Calculated properties

- amorphous In-Ga-Zn oxide (In:Ga:Zn = 10:1:1), O atom (bonded to 3 In and 1 Ga at 1.99 to 2.58 Å), defect-free, quenched sample 3: HSE06 on r2SCAN geometries (remark: such values missed their lab check; a learned potential made the glass) electric quadrupole coupling constant C_Q of the O-17 nucleus 2.57 MHz
- otherwise clean Si0.75Ge0.25(001)-2×1 with its in-plane lattice constant fixed to that of Si (strain −1.0%), reaction H* + H* → H2(g) (recombinative desorption) at the two atoms of one dimer (Si-H and Si-H), surface cell area 2.36 nm²: HSE06-D3(BJ)//r2SCAN+rVV10 (remark: not checked against measurements; one random arrangement of the alloy) overall reaction energy, products separated 1.97 eV, energy change of reaction up to the adsorbed products 1.87 eV, desorption energy of the gas-phase product 0.09 eV
- gaseous ZrMe2, name: dimethylzirconium: binary-encounter-Bethe (BEB) theory on Hartree-Fock orbitals with an ωB97M-V threshold (remark: not checked against measurements; Hartree-Fock's electronic state may differ from DFT's; a ground state's spin is unsure) total electron impact ionisation cross-section at 8 eV 0.526 Å², total electron impact ionisation cross-section at 10 eV 1.26 Å², total electron impact ionisation cross-section at 12 eV 2.32 Å², total electron impact ionisation cross-section at 15 eV 3.88 Å², total electron impact ionisation cross-section at 20 eV 6.68 Å², total electron impact ionisation cross-section at 30 eV 9.90 Å²
- gaseous RhCp(CO), name: carbonyl(cyclopentadienyl)rhodium: ωB97X-D3(BJ) (remark: a ground state's spin is unsure) stockholder (Hirshfeld) charge on Rh 0.22 e, sum of Hirshfeld atomic charges over the C5H5 ligand -0.10 e, Hirshfeld charge of the carbonyl ligand -0.12 e
- HfZrO4 (Pc), lanthanum-for-hafnium substitution, polar orthorhombic phase, Hf and Zr in alternate (001) planes, charge 0, spin 1/2, about C1 symmetry, nucleus: O with 2 Hf at 2.05 to 2.13 Å and 1 Zr at 2.17 Å, 2.7 Å from the atom with the most spin: HSE06 (remark: a lower, rearranged state exists; the defect's images may have set the spin's place) PAW-sphere p spin population of the atom 0.031 electrons
- amorphous TiO2 surface of 4.1 OH/nm² carrying the O-MoCl4* product of the MoCl5 step O-H* + MoCl5 → O-MoCl4* + HCl, reaction MoCl4* + H2 → MoHCl3* + HCl, surface cell area 1.46 nm², p = 10 Pa: transition-state theory on HSE06-D3(BJ)//r2SCAN+rVV10 (remark: not checked against measurements; one patch of a glass that a learned potential made) Arrhenius activation energy Ea with the adsorbed state as initial state, T = 250 °C 1.06 eV, lg(k/s⁻¹) for the reaction starting from the adsorbed state, 250 °C 1.7, log10 kr (reverse reaction, kr in s⁻¹) at 250 °C 12.4, Arrhenius-form activation energy for release of the gaseous product from the surface at 250 °C 0.50 eV, log10(k_des/s⁻¹) of the gaseous product at 250 °C 10.6, log10 of the probability of reaction per gas-surface collision at 250 °C -13.0
- RhTe (P63/mmc): PBEsol (remark: not checked against measurements) total Fermi surface area, summed over both spins 31.3 Å⁻², average Fermi velocity 7.03 ×10⁵ m/s, N(EF) 0.577 states/(eV atom)
- amorphous InGaZnO4, Zn atom (bonded to 4 O at 1.85 to 2.17 Å), quenched structure 7, no defects: r2SCAN with semicore states (remark: such values missed their lab check; a learned potential made the glass; the sign means little, as η is near 1) ⁶⁷Zn quadrupolar coupling constant C_Q -37.1 MHz
- decomposition of surface-bound CF2O to surface-bound CF2 and oxygen adatom on Co(0001): RPBE//rev-vdW-DF2 (remark: the reactant is unbound in this method, so this means little) activation barrier relative to the adsorbed reactant 0.66 eV
- the gas-phase dissociative ionization e⁻ + Si(NMe2)(OH) → Si(NMe2) + OH⁺ + 2 e⁻: ωB97M-V//ωB97X-D3(BJ) (remark: not checked against measurements) thermochemical reaction threshold ΔE(0 K) 18.18 eV
- Σ67 (337)[1-10] symmetric tilt grain boundary in diamond-cubic Si: PBEsol (remark: from thin grains and few k-points, so it can be tenths of an eV off; a lower structure may exist; may depend on the cell's size) position of the highest occupied level relative to the bulk valence band edge -0.16 eV, lowest unoccupied level minus the bulk CBM 0.04 eV
- α-GeTe (R3m), bromine-for-tellurium substitution: DD-RSH-CAM (remark: this method missed its lab check) highest stable charge state 1 e, lowest stable charge state 0.00 e